{"compound": "La4OPt2", "space_group": "I4/mmm", "method": "DFT (r2SCAN)", "plasma frequency [eV]": 2.75, "rms Fermi velocity [×10⁵ m/s]": 3.28, "resistivity times mean free path [×10⁻¹⁶ Ω m²]": 24.4, "lowest plasma frequency [eV]": 1.49, "highest plasma frequency [eV]": 3.20, "resistivity times mean free path along best axis [×10⁻¹⁶ Ω m²]": 18.9}